Task: estimate the r2SCAN+rVV10 result for orthorhombic PtCsO2 [Cmcm].
Answer: bandgap pressure coefficient αP -5.0 meV/GPa, theoretical band gap volume deformation potential 0.11 eV, theoretical dE_g^dir/d ln V 0.15 eV, fractional change in magnetic moment per fractional change in volume 0.14 and bulk modulus −V(∂P/∂V) 21.1 GPa